Computed values

1. borophosphosilicate glass (BPSG) with 3 B and 2 P atoms per 14 Si atoms (Si<sub>28</sub>B<sub>6</sub>P<sub>4</sub>O<sub>75</sub> cell), reaction P-O + HBr → P-Br + H-O of one molecule with one P-O bond, at one 1.58 Å bond picked as typical, with the attacked P bonded to 4 O, and the leaving O to 1 B and 1 P at an angle of 140° to the bond, with the molecule beside it, before it reacts: r2SCAN+rVV10 (remark: the glass is a bond-switching model) d(P–O) between the attacked and leaving atoms 1.55 angstrom, distance of the molecule's bromine atom from the attacked phosphorus atom 3.64 angstrom, d(Br_molecule–H_transferred) 1.56 angstrom, distance between the leaving O and the transferred H 3.22 angstrom